NaRbNbSe$_2$ in P3m1 was studied in PBEsol (remark: doubtful: it includes the strain energy of another functional's geometry), where its E$_f$ equals -0.6 eV atom⁻¹.
Within PBEsol, NbZr$_4$N$_5$ in Immm is found to have an E$_f$ of -1.8 eV atom⁻¹.
BaTi$_3$O$_6$ in R32 was studied in RPBE (remark: doubtful: it includes the strain energy of another functional's geometry), where its E$_f$ equals -2.5 eV atom⁻¹.
CsTlIBr in P4/mmm was studied in PBE+rVV10L (remark: doubtful: it includes the strain energy of another functional's geometry), where its E$_f$ equals -1.3 eV atom⁻¹.